Computed values

- PtSn4-type IrSn₄(010) surface, 17.2-Å-thick slab: HSE06 (remark: doubtful: it includes the strain energy of another functional's geometry) surface energy 0.70 J/m2